DFT results

rhombohedral tungsten disulfide, (10-10) biaxial strain, ε = +1% by optB88-vdW -> frequency of the lowest Γ-point optical mode (negative values denote imaginary frequencies) 285.9 cm⁻¹
strontium oxide (space group P4/nmm) by LDA -> frequency of the lowest Γ-point optical mode (negative values denote imaginary frequencies) 136.9 cm⁻¹
Mg2TlAlBr8 (space group Cmmm) by PET-MAD-S 1.6 (machine-learned potential) -> frequency of the lowest Γ-point optical mode (negative values denote imaginary frequencies) -140.0 cm⁻¹
niobium phosphide (space group P-6m2), with the lattice vectors of WP by GGA-PBEsol -> frequency of the lowest Γ-point optical mode (negative values denote imaginary frequencies) 419.3 cm⁻¹